Calculated properties

At the PBEsol on HSE06 geometries level, Ga-site Cu in GaN (charge +1, spin 3/2, about C3v symmetry, nucleus: Ga with 4 N at 1.93 to 1.98 Å, 3.2 Å from the atom with the most spin, mean of 3 alike) shows a ⁶⁹Ga nuclear quadrupole coupling eQV_zz/h of 9.94 MHz and a spin density integrated over the atom's Voronoi cell of 0.005 electrons.